## InMe3 adsorbed on Ge(100)-(2×1), with one SH and one H on each dimer, and every SH on the same side of the row, molecularly adsorbed at 0.78 per nm²
r²SCAN+rVV10 results
remark: at best metastable, as a reacted form is lower in r2SCAN+rVV10
shortest bond length between an In atom of the adsorbate and an S atom of the surface: 2.86 Å
largest Δr(In–C) upon adsorption: 0.023 Å

## amorphous gallium-zinc oxide (5:1 Ga:Zn), nearest metal to an H on metal at an O vacancy holding one H (charge -1; with two electrons trapped on metals)
r²SCAN ΔSCF results
remark: not checked against measurements; a learned potential made the glass; without the cell's charged background, about 0.2 eV higher per unit of positive charge; some sites include a lasting rearrangement of the glass
mean shift in Ga 2p core-electron binding energy (ΔCEBE) across 21 sites where the atom is gallium, measured from that element's average in the defect-free film: -0.31 eV
min. ΔBE(Ga 2p) (21 Ga sites, vs. mean Ga BE of the defect-free film): -0.79 eV
highest Ga 2p core-level shift among 21 Ga sites, relative to the mean Ga 2p binding energy of the defect-free film: 0.40 eV
ΔBE(Ga 2p) vs. the defect-free film's Ga mean, avg. of the 12 sites bonded to 3 O + 1 H: -0.31 eV
ΔBE(Ga 2p) vs. the defect-free film's Ga mean, avg. of the 9 sites bonded to 4 O + 1 H: -0.32 eV

## beryllium and tin co-doped AlN, rocksalt phase, at 16.7% and 16.7% of the cation sites, respectively, σ = 0, single SQS configuration, Al$_{32}$Be$_{8}$Sn$_{8}$N$_{48}$
HSE06 on r²SCAN+rVV10 geometries results
remark: not checked against measurements
VBM relative to wurtzite, aligned at the anions: 0.06 eV
conduction-band offset relative to the wurtzite phase, aligned at the anions: 1.03 eV

## GeH$_{4}$ on pristine hexagonal wurtzite ZnO(10$\bar{1}$0), coverage 0.75 per nm², reacted: split into GeH3 (on O) and H (on Zn), 1 Ge-H bond opened
RPBE-D3//r²SCAN+rVV10 results
remark: not checked against measurements; other products may be lower
reactive adsorption energy E$_{ads}$ vs. gas-phase adsorbate (more negative = stronger binding): -0.96 eV

## wurtzite GaN (P63mc), Li on Ga's site next to Mg on Ga's site, net spin 1 μB at charge 0 and 2 μB at charge -1, in a metastable form at charge 0
DD-r²SCAN results
remark: may be a broken-symmetry spin state; such values missed their lab check
photon energy of vertical emission on electron capture at charge 0, if radiative: 2.31 eV
vertical absorption energy for exciting a valence band electron to the defect at charge 0: 1.38 eV

## the reaction NH3* + F* → NH2* + HF* on Ir(211) precovered with 12.8 F per nm², 1.09 nm² cell
harmonic transition-state theory on r²SCAN+rVV10//rev-vdW-DF2 results
remark: the same calculation in rev-vdW-DF2 missed its lab check on clean surfaces' barriers; the layer rearranges into a higher form than its reference, and a lower one may exist
common logarithm of the rate constant of the forward reaction in s⁻¹ per site, at 200 °C and unit coverages: 5.1
common logarithm of the rate constant of the forward reaction in s⁻¹ per site, at 300 °C and unit coverages: 6.6
common logarithm of the rate constant of the forward reaction in s⁻¹ per site, at 400 °C and unit coverages: 7.7

## a-In–Ga–Zn–O with cation ratio In:Ga:Zn = 1:3:2, Ga atom (neighbours O at 1.84, 1.84 and 1.90 Å; nearest metal Ga at 2.73 Å; 2.52 Å from the defect) with the most spin in its sphere at an O vacancy (charge +1; the missing O was bonded to 3 Ga; nearest metals Ga at 2.1 Å, Ga at 2.5 Å, Ga at 2.6 Å, Zn at 2.7 Å and Ga at 3.5 Å)
HSE06 on r²SCAN geometries results
remark: a learned potential made the glass; this form is never the stable one in HSE06
s contribution to the local spin moment in the PAW sphere: 0.104 electrons
l = 1 projected spin population in the atom's PAW augmentation sphere: 0.104 electrons
d-orbital spin population in the atom's PAW sphere: 0.012 electrons

## amorphous In-Ga oxide (In:Ga = 1:2), O atom (bonded to 3 Ga at 1.82 to 2.31 Å), defect-free, quenched sample 3
r2SCAN meta-GGA results
remark: such values missed their lab check; a learned potential made the glass
¹⁷O quadrupole coupling constant (C_Q): 5.15 MHz
EFG asymmetry parameter η: 0.30

## single Ca atom on freestanding 1H-NbS$_{2}$ monolayer with one S vacancy in the top S layer
RPBE on rev-vdW-DF2 geometries results
remark: not checked against measurements
E$_{b}$(top→bottom) through the sheet, referenced to the landing site: 3.80 eV
E$_{b}$(bottom→top) through the sheet, referenced to the landing site: 3.80 eV

## the reactant complex of the gas-phase ligand exchange TiHI3 + BH3 → TiH2I2 + BH2I, singlet
ωB97X-D3(BJ) results
B-I bond distance (bond that forms during the reaction): 3.78 Å
Mayer bond order of the B–I bond formed in the reaction: 0.00

## surface reaction AlH(CH$_{3}$)$_{2}$(ad) → AlH(CH$_{3}$)(ad) + CH$_{3}$(ad) on Al-terminated Al$_{3}$Ti(110) after deposition of 17.1 Al atoms/nm², simulation cell of 1.4 nm² in the surface plane
harmonic transition-state theory on rev-vdW-DF2 results
remark: this method missed its lab check on clean surfaces' barriers; the barrier may be too high, as the path starts above the reactants' lowest state
lg(k$_{fwd}$/s⁻¹) at 200 °C: 8.3
lg(k$_{fwd}$/s⁻¹) at 300 °C: 8.9
lg(k$_{fwd}$/s⁻¹) at 400 °C: 9.4
log₁₀(k_−1/s⁻¹), reverse step, per site with θ = 1 for each reacting adsorbate, T = 300 °C: 9.9
log10 of the reactive sticking probability at 300 °C: 0.0

## surface reaction SiH$_{2}$Cl$_{2}$* → SiH$_{2}$Cl* + Cl* on silicon-terminated tetragonal WSi$_{2}$(112) precovered with 4.8 CH$_{3}$/nm², simulation cell of 1.24 nm² in the surface plane
rev-vdW-DF2 results
remark: not checked against measurements; the surface itself rearranges; the layer rearranges into a higher form than its reference, and a lower one may exist
reaction energy with each species adsorbed separately: 0.41 eV